formula; symmetry; system; theory; largest shift of a host atom [Å]
ordered ZnS0.5Se0.5; P3m1, no. 156; neutral fluorine interstitial, under +3% of biaxial strain in the (0001) plane, 36-atom cell; DFT-PBEsol; 0.270